Calculated properties

HSE run on AgCuPS4 (I-4, #82), arsenic replacing phosphorus, 1 in every 5 substituted (remark: doubtful: it includes the strain energy of another functional's geometry) finished: ΔE_sub = 1.07 eV
PBEsol+DMFT run on HfCo2Ga5 (I4/mmm, #139) finished: max. long-lived d moment (PM state) = 0.198 Bohr magnetons, largest unscreened (instantaneous) d-shell local moment = 1.369 Bohr magnetons, m*/m_band = 1.335